DFT results

formula & case & theory & remark & ¹⁷O C_Q [MHz] \\
\hline
InGaZnO4 with an amorphous structure & O atom (bonded to 2 In, 1 Ga and 1 Zn; 3.55 Å from the defect) at interstitial H (charge -1; as H on metal; nearest metals Ga at 1.6 Å, Zn at 1.8 Å, Ga at 2.9 Å, In at 3.0 Å and Ga at 3.2 Å) & HSE06 on r2SCAN geometries & such values missed their lab check; a learned potential made the glass; usually not the lowest form at this charge & -4.36 \\